Calculations on La3GaO6 (space group Cmc2_1) with derived from the RPA on formation and cohesion (on r2SCAN's orbitals) yield a RPA-calculated energy of formation per atom of oxygen of -5.50 eV.